Simulation summary

crystal & space group & case & method & remark & result \\
\hline
Ca$_{8}$Sr$_{4}$Ba & C2/m & (110) facet, t$_{film}$ = 15.5 Å & HSE06 & doubtful: it includes the strain energy of another functional's geometry & E$_{surf}$ 0.47 J/m2 \\
InYSe$_{2}$ & R3m & - & r2SCAN & - & cell volume per atom 28.8 A^3/atom \\